According to hybrid DFT (HSE06), interstitial H near the interface of SiO₂ with the ±c faces of 4H-SiC (1.2 Å into the amorphous SiO2 from interface 1, the Si face, (0001), of 4H-SiC against SiO2, bonded to 1 C at charge +2, bonded to 1 Si at charge -1, Fermi level at the VBM of 4H-SiC, against H2 molecules) (remark: one site in one model; not checked against measurements) has a formation energy of the defect with charge q = +1 of -2.19 eV and a formation energy of the defect with charge q = 0 of -0.53 eV.

At the HSE06-D3(BJ) on r2SCAN+rVV10 geometries level, one O2 molecule on free-standing pristine graphene (remark: r2SCAN+rVV10 missed its lab check on the few such cases measured) shows an E_ads (physisorption, negative = bound) of -0.089 eV.

At the DFT (LDA) level, wz-Al₀.₆₇Sc₀.₃₃N with a cation-site La concentration of 8.33% ((0001) film, equibiaxial strain +1%, one SQS realization, cell contents Al₂₈Sc₁₆La₄N₄₈) (remark: not checked against measurements) shows an ε_11^S (static, ⊥ c) of 11.81 and an ε_zz (static, z ∥ c) at constant strain of 16.71.

At the B2GP-PLYP-D3(BJ)//ωB97X-D3(BJ) level, gaseous Sc(OH) (name: hydroxoscandium) (remark: not checked against measurements) shows an adiabatic ionization potential of 6.29 eV, an EA (vertical) of 0.26 eV, an adiabatic electron affinity of 0.42 eV and an anion vertical electron detachment energy (VEDE) of 0.58 eV.

According to r2SCAN+rVV10//rev-vdW-DF2, Al(CH₃CH(CH₂)CH₃)2* dissociation to Al(CH₃CH(CH₂)CH₃)* + CH₃CH(CH₂)CH₃* on the mixed Al/Sc termination of Al₃Sc(111) (remark: this method puts whole depositions too far uphill) has a ΔE_rxn (species adsorbed separately) of 0.00 eV.

According to rev-vdW-DF2//r2SCAN+rVV10, the removal of one surface atom as AlBr3(g) on pristine AlN(10-10) after adsorption of 3.2 HBr/nm² (surface unit cell of 0.93 nm²) (remark: not checked against measurements; an upper bound) has an energy required for removal at the least strongly held site found, any ligands being taken from the surface of 7.16 eV.

At the r2SCAN ΔSCF on r2SCAN+rVV10 geometries level, a C atom (in CO; bonded to O, and to 3 W of the surface) of the adsorbed product of the step Mo(CO)6 → Mo(CO)5* + CO* on uncovered (110) face of tungsten (surface concentration Γ = 0.88 nm⁻²) (remark: not checked against measurements; the product may have lower forms) shows a C 1s core-level shift (work function of the adsorbate-free surface added) with respect to C bound to O and Mo in gaseous molybdenum hexacarbonyl of -3.84 eV, an initial-state part of the C 1s shift (relative to C bonded to O and Mo in gaseous hexacarbonylmolybdenum, after adding the adsorbate-free surface's work function) of -0.43 eV and a final-state (screening) part of the C 1s shift (relative to C bonded to O and Mo in gaseous hexacarbonylmolybdenum, after adding the adsorbate-free surface's work function) of -3.41 eV.

At the transition-state theory on optB88-vdW//r2SCAN+rVV10 level, the reaction O-H* + Ru(EtCp)2 → O-Ru(EtCp)* + EtCpH (Ru(EtCp)2 = bis(ethylcyclopentadienyl)ruthenium) at a full inhibitor layer of (dimethylamino)trimethylsilane (bound by SiMe3(NMe2) + H* → SiC3H9* + C2H7N; 2.5 per nm²), less one molecule per cell, on α-cristobalite SiO2(101) with 4.9 single silanols per nm² (1.63 nm² cell, gas at 10 Pa) (remark: not checked against measurements; from a constrained structure, not a true saddle; the separated products may be too high; with estimated vibrations) shows a log₁₀ of the net reaction rate per surface site (s⁻¹) at 150 °C, side reactions ignored of -18.6, a log₁₀ of the net reaction rate per surface site (s⁻¹) at 250 °C, side reactions ignored of -15.6 and a log₁₀ of the net reaction rate per surface site (s⁻¹) at 350 °C, side reactions ignored of -13.6.

According to hybrid DFT (HSE06), interstitial O in a stack of amorphous Ta2O5 between TiN(001) electrodes (1.9 Å from the electrode's outer plane at interface 1, 8.6×10¹³ per cm²) (remark: one site in one model; the defect moves or rebonds away from this site; not checked against measurements) has a ΔE_f at the gate-electrode Fermi level, O₂ molecules as reference of -3.29 eV.

At the LAK ΔSCF on r2SCAN geometries level, an In atom (with a share of the trapped electrons; neighbours O at 2.12, 2.23, 2.25 and 2.41 Å; nearest metal Zn at 2.58 Å; 1.67 Å from the defect) at an O vacancy (charge 0; the missing O was bonded to 1 In, 1 Ga and 1 Zn; nearest metals In at 1.7 Å, Zn at 2.0 Å, Ga at 2.1 Å, Zn at 2.8 Å and Ga at 3.1 Å) in non-crystalline InGaZnO₄ formed by cooling at 3 kelvin per picosecond (remark: not checked against measurements; a learned potential made the glass; it may ionize in a larger cell) shows an In 3d binding energy relative to the average for indium in the defect-free film of -0.69 eV.

At the PBEsol on r2SCAN+rVV10 geometries level, free-standing wz-GaN(10-10) (bulk space group P6_3mc, thickness of 6 cation layers) (2 by 1 cell, each surface having taken up 2 NH₃ for every 33 Å²) (remark: not checked against measurements) shows a surface energy (mean of both faces, relative to the crystal and free NH3 at 0 K) of -0.1 J/m^2, an energy relative to bulk wurtzite (P63mc) and isolated NH₃ at 0 K of -15.4 meV per cation and an adsorption energy per NH₃ relative to the bare film (negative if favorable) of -1.919 eV.

According to r2SCAN+rVV10, an anatase cell of 8 TiO₂ units in which lanthanum replaces 2 of the titanium atoms and 1 oxygen atom is missing (most stable of the configurations tested, unstressed, P1 space group) (remark: not checked against measurements; the anatase cell is probably only metastable; the anatase cell is partly reconstructed) has a mean titanium–ligand distance of 1.880 angstrom, a shortest Ti bond length of 1.785 angstrom, an ECoN(Ti) of 4.7, a largest titanium shift from the ideal position of 0.98 angstrom, a mean lanthanum–ligand distance of 2.434 angstrom and a shortest La bond length of 2.341 angstrom.

At the hybrid DFT (HSE06) level, a nitrogen self-interstitial in beta-Si₃N₄ (charge 0, spin 1/2, about Cs symmetry, nucleus: N with 3 Si at 1.71 to 1.74 Å, 3.7 Å from the atom with the most spin, mean of 2 alike) shows a nitrogen-14 hyperfine interaction tensor eigenvalue closest to zero of 3.93 MHz, a principal component of A(¹⁴N) with the second-largest magnitude of 3.99 MHz, a ¹⁴N hyperfine A-tensor eigenvalue with the largest absolute value of 7.71 MHz and a core-polarization contribution to the ¹⁴N isotropic hyperfine coupling constant of -1.03 MHz.

According to ωB97M-V/SMD//B3LYP-D4, the aqueous cleavage of the B-O bond of B(OH)2-OPO(OH)2 (a cluster model of borophosphosilicate glass) by water (helped by H3PO4) (1 M etchant, 3 more waters treated explicitly, associative channel) (remark: this method missed its lab check; the change with temperature is unreliable) has a Gibbs energy of activation at 80 °C taken as the largest increase from the reactants or any preceding minimum of 34.9 kJ mol⁻¹, a log10 of the Eyring rate constant per bond (s⁻¹) at 80 °C and 1 M etchant of 7.7, a Gibbs energy of activation at 160 °C taken as the largest increase from the reactants or any preceding minimum of 54.0 kJ mol⁻¹ and a log10 of the Eyring rate constant per bond (s⁻¹) at 160 °C and 1 M etchant of 6.4.

According to HSE06 + Boltzmann transport with a constant mean free path, hexagonal PbCuLa (P6₃/mmc) (structure optimized with r2SCAN) (remark: not checked against measurements) has a [ρ(B) − ρ(0)]/ρ(0) (orbital, B ⊥ J, mean of three axes, Bλ = 100 T nm) of 3.5 %, a [ρ(B) − ρ(0)]/ρ(0) (orbital, B ⊥ J, mean of three axes, Bλ = 1000 T nm) of 98 %, an ordinary (orbital) longitudinal magnetoresistance averaged over three axes at a field–mean-free-path product of 100 T nm of 0.70 % and an ordinary (orbital) longitudinal magnetoresistance averaged over three axes at a field–mean-free-path product of 1000 T nm of 12 %.

At the transition-state theory on RPBE with r2SCAN+rVV10's prefactor level, Hf/Cu(100) (single adatom) (remark: the same calculation in r2SCAN+rVV10 missed its lab check on barriers; the prefactor is assumed, and may be tenfold off) shows an exchange rate per path with a surface atom at 25 °C of 840 s⁻¹, an exchange rate per path with a surface atom at 100 °C of 63000 s⁻¹, an exchange rate per path with a surface atom at 250 °C of 8.7e+06 s⁻¹ and an exchange rate per path with a surface atom at 400 °C of 1.3e+08 s⁻¹.

At the PBE0-D3(BJ)//ωB97X-D3(BJ) level, the RhCl₃···HCOOH precursor complex on the gas-phase protolysis pathway to Rh(HCOO)Cl₂ + HCl (spin multiplicity 1) (remark: not checked against measurements; a ground state's spin is unsure) shows a ΔH_298 with respect to the isolated reactants of -107.9 kJ mol⁻¹.

According to LDA on r2SCAN+rVV10 geometries, the 180° domain wall on (010) in polar orthorhombic (Pca21) ZrO₂ (wall preserving the tetragonal pattern but offsetting the polar layers by half a cell, Δa/a = 0% and Δb/b = -1.5% at right angles to the polar axis) (remark: not checked against measurements) has a domain wall formation energy per unit area of 321 mJ/m² and a barrier for the whole wall to move one step, with oxygen staying in its cation tetrahedron of 43.3 mJ/m².

At the ωB97M-V/C-PCM//B3LYP-D4 level, Si-C bond breaking in the Si(CH₂SiH₃)(OH)₂-CH₂SiH₃ model cluster for SiC or SiCO (etchant: HF, solvent: water) (dissociative mechanism, 3 additional explicit waters, etchant concentration 1 mol/L) (remark: this method missed its lab check; the change with temperature is unreliable) shows a log10 of the Eyring rate constant per bond (s⁻¹) at 80 °C and 1 M etchant of -11.3.

At the PBE0-D3(BJ)//ωB97X-D3(BJ) level, the gas-phase reaction MoOF4 + C6H5OH → MoO(OC6H5)F3 + HF (second reactant: a molecular model of a phenolic hydroxyl; surface modeled: an oxidised carbon mask, or a resist) (remark: not checked against measurements) shows a ΔH‡(298 K) relative to separated reactants on the singlet surface of 17.7 kJ mol⁻¹.

According to ωB97M-V without VV10//ωB97X-D3(BJ), gaseous TiEtCl3 (name: trichloro(ethyl)titanium) (remark: not checked against measurements) has an isotropic static electronic polarizability of 15.7 Å^3.

According to LAK on r2SCAN geometries, an H atom (neighbours In at 1.92 Å (which has 5 O), In at 2.02 Å (5 O), In at 2.34 Å (5 O); nearest O at 2.64 and 2.82 Å) at an O vacancy holding one H (charge +1; as H on metal; the missing O was bonded to 3 In; nearest metals In at 2.0 Å, In at 2.0 Å, In at 2.2 Å, Ga at 3.5 Å and Zn at 3.7 Å) in a-In–Ga–Zn–O with cation ratio In:Ga:Zn = 3:1:2 (remark: such values missed their lab check, which had only other elements; a learned potential made the glass) has a ²H QCC (C_Q) of 0.045 MHz and an electric field gradient asymmetry parameter of 0.59.

According to DFT (LDA), tetragonal (P42/nmc) HfO2 with Sc on 6.25% of the cation sites and compensating vacancies on 1.56% of the O sites (clamped to the polar phase's (001) plane at -3% biaxial strain, in its own lowest orientation, one quasi-random Hf30Sc2O63 cell) (remark: not checked against measurements) has an ε_∞ (mean) of 5.21.

According to DFT (r2SCAN), an O vacancy with added 2 H near the interface of amorphous SiO₂ on amorphous InGaZnO₄ (model 2) (a-SiO₂ side of interface 2, d = 5.7 Å) (remark: one site in one model; the passivant doesn't stay bonded at the defect; includes a wider rearrangement of the stack; an unsure charge correction; not checked against measurements) has a binding energy of 2 H relative to free atoms (positive = bound), with the Fermi level at the valence band maximum of amorphous InGaZnO₄ of 8.53 eV and a −ΔE for the capture of 2 free H atoms, E_F at midgap of a-InGaZnO₄ of 7.02 eV.

According to transition-state theory on r2SCAN+rVV10, the reaction [C5H7O2]* + Hf(NMe2)4 → NMe2* + [C5H7O2]Hf(NMe2)3* (Hf(NMe2)4 = tetrakis(dimethylamido)hafnium) at a full inhibitor layer of acetylacetone (enol) (bound by Hacac + OH* → C5H7O2* + H2O; 2.8 per nm²) on Cu₂O(100) surface bearing 5.6 bridging OH groups per nm², representing the native oxide of copper (surface cell area 1.43 nm², p = 10 Pa) (remark: not checked against measurements; from a constrained structure, not a true saddle; with estimated vibrations) has an Arrhenius activation energy for reaction from the adsorbed state (250 °C) of 1.91 eV, a log10(A / s⁻¹) for the reaction from the adsorbed state at 250 °C of 9.9, a log10 of the forward rate constant from the adsorbed state (s⁻¹) at 250 °C of -8.5 and a log10(r_fwd / s⁻¹) per site at 250 °C, reverse reaction neglected of -18.6.

According to PBEsol on HSE06 geometries, gallium-site tungsten in beta-Ga₂O₃ (C2/m) (charge +2, spin 1/2, on the Ga site with 6 O at a mean 2.00 Å, about Cs symmetry, nucleus: Ga with 6 O at 1.90 to 2.12 Å, 3.14 Å from the atom with the most spin, mean of 2 alike) has a ⁶⁹Ga quadrupole coupling constant of 13.1 MHz and a Voronoi spin population of the atom of 0.022 electrons.

At the ωB97M-V//r2SCAN+rVV10 level, the reaction OH* + triazole → C2H2N3* + H2O (triazole = 1,2,4-triazole) on a-Al₂O₃ with an OH site density of 7.2 sites/nm² (1.11 nm² surface unit cell) (remark: not checked against measurements; one patch of a glass that a learned potential made; other bonds change too; the slab has a lower form) shows a reaction energy from the separated reactants to the adsorbed products of -0.71 eV, an E(separated products) − E(separated reactants) of -0.04 eV and an energy of desorption of the volatile product of 0.68 eV.

At the r2SCAN-D4//ωB97X-D3(BJ) level, the gas-phase dissociative electron attachment e⁻ + SiMe(OSiH3) → SiMe⁻ + SiH3O (remark: not checked against measurements) shows a thermochemical threshold at 0 K of 4.14 eV.

At the dielectric-dependent range-separated hybrid r2SCAN level, free-standing 1T-HfS₂ monolayer with Mn at the Hf site (remark: such values missed their lab check) shows an acceptor ionization energy (0/1-) of 1.52 eV, a charge-state transition level (0/1-) under the CBM of 1.54 eV, a (0/-1) charge transition level relative to the vacuum level of -5.98 eV, a charge-state transition level (1-/2-) referenced to the VBM of 2.18 eV, a charge-state transition level (1-/2-) under the CBM of 0.88 eV and a (-1/-2) charge transition level relative to the vacuum level of -5.32 eV.

At the r2SCAN+rVV10 level, H2 adsorbed on bare RuAl(110) (coverage 1.00 per nm², intact) (remark: partly dissociated, with a bond stretched by over 18%) shows an E_def,surf of 0.06 eV, a ΔE_def of the adsorbate of 0.60 eV, an interaction energy (E_int) of the distorted fragments, adsorbate and surface of -1.60 eV, a dispersion component of the adsorption energy from the nonlocal correlation functional of -0.06 eV, a ΔZPE_ads of 0.07 eV and an ω_max of the adsorbate (harmonic) of 2134 1/cm.

According to r2SCAN+rVV10, a polar o-phase (Pca21) HfO₂ (001) film with 6 layers of metal ions and vacuum on both sides (bulk P ∥ c, 4 H₂O/face taken up in a 26 Å² cell, P+ and P− faces as cut) (remark: not checked against measurements; the film left that phase as it relaxed, and what it became depends on the search) has a layer-averaged cation Bader charge (cation layer 1, numbered from the positive face of the polarisation) of 2.68 e, a layer-averaged cation Bader charge (cation layer 2, numbered from the positive face of the polarisation) of 2.65 e, a layer-averaged cation Bader charge (cation layer 3, numbered from the positive face of the polarisation) of 2.65 e, a layer-averaged cation Bader charge (cation layer 4, numbered from the positive face of the polarisation) of 2.65 e, a layer-averaged cation Bader charge (cation layer 5, numbered from the positive face of the polarisation) of 2.65 e and a layer-averaged cation Bader charge (cation layer 6, numbered from the positive face of the polarisation) of 2.68 e.

At the r2SCAN-D4//ωB97X-D3(BJ) level, the gas-phase dissociative electron attachment e⁻ + MoCl3(OiPr) → MoCl3 + OiPr⁻ (remark: not checked against measurements) shows a thermochemical threshold at 0 K of 1.82 eV.